Simulation summary

crystal  space group  case  theory  remark  result  measured
zinc-blende ScN  F-43m  -  GGA-PBEsol  -  computed Eg^dir 2.360 eV  ScN (rock-salt, Fm-3m): smallest direct gap = 2.1 eV
ordered Ge0.5Si2.5N4  I-4  point defect Al(Si) (site 2 of 2), 1 in 20  r2SCAN meta-GGA  -  cell length a 6.500 Å; unit cell dimension c 6.559 Å; average distance from the dopant site to its 4 nearest neighbors 1.873 Å; volume change per atom 0.738 %  -
B2 ruthenium monoaluminide(110)  Pm-3m  10.6 Å film  revPBE  -  WF 4.7 eV  -
PbSb2O6-type SrSb2O6  P-31m  neutral Sb vacancy, 27-atom cell, from the pure elements  GGA-PBE  doubtful: it includes the strain energy of another functional's geometry  formation enthalpy 12.7 eV  -
Sc2TiSiO7  Cm  point defect Va(O)⁰ (site 4 of 5), 33-atom cell  GGA-PBE  -  mean outward displacement of first-shell atoms from the defect site -0.010 Å; largest atomic shift in the host crystal 0.220 Å  -
Ag4BrCl3  Pm-3m  -  GGA-PBE  -  highest zone-center phonon frequency of the computed cell 150.5 cm⁻¹; mixing energy relative to AgCl and AgBr in the Fm-3m structure 3.326 meV atom⁻¹  -
HfTa2TiO8  Cmm2  -  GGA-PBE  -  computed band gap Eg 0.0 eV  -
ordered Hf0.25Zr0.75S2  P1  -  GGA-PBE  -  hole eff. mass (directional harmonic avg.) 0.376 m_e  -
Ti2PtNiGe2  R3m  -  GGA-PBEsol  -  hole eff. mass (directional harmonic avg.) 1.027 m_e; Voigt–Reuss–Hill shear modulus 73.41 GPa; isotropic Young's modulus in the Voigt–Reuss–Hill (VRH) scheme 191.5 GPa; elastic modulus C11 264.7 GPa; elastic modulus C12 116.0 GPa  -
ordered Mg0.75Zn0.25O  R-3m  point defect Va(Zn)⁰, 32-atom cell  PBE+D3(BJ)  -  net μ_spin per cell 2 μB; maximum local spin moment 0.259 μB  -
hexagonal trisodium antimonide(0001)  -  14.3 Å film  MACE-MPA-0 (machine-learned potential)  -  γ_surf 0.2 J/m^2  -
Pd2PtCo3O6(100)  C2/m  9.8 Å film  r2SCAN meta-GGA  -  density of states within about 0.2 eV of the Fermi energy 0.386 states/eV per atom  -